DFT results

When p-type carriers in hexagonal In2ZnS4 [P-3m1] is calculated with r2SCAN + SOC (remark: The undoped crystal's own electrons and holes change the coefficient by 10 μV/K or more up to 10¹⁹ per cm³ at 600 K and up to 10²⁰ at 900 K, and the second set's often at heavier doping and lower temperature too. Those values, of which some even have their sign reversed, hang on the gap, and on giving electrons and holes the same relaxation time. r2SCAN usually makes a gap too narrow. HSE06 gives these bands a gap of 1.00 eV), the Seebeck coefficient S at T = 300 K and doping concentration 1e+18 cm⁻³ is 679 μV K⁻¹, the Seebeck coefficient S at T = 300 K and doping concentration 1e+19 cm⁻³ is 480 μV K⁻¹, the Seebeck coefficient S at T = 300 K and doping concentration 1e+20 cm⁻³ is 280 μV K⁻¹ and the Seebeck coefficient S at T = 300 K and doping concentration 1e+21 cm⁻³ is 79 μV K⁻¹.
When CB electrons in YCd4O10B3 [Cm] is calculated with HSE06 + SOC, the Seebeck coefficient S at T = 300 K and doping concentration 1e+18 cm⁻³ is -377 μV K⁻¹, the Seebeck coefficient S at T = 300 K and doping concentration 1e+19 cm⁻³ is -189 μV K⁻¹ and the Seebeck coefficient S at T = 300 K and doping concentration 1e+20 cm⁻³ is -57 μV K⁻¹.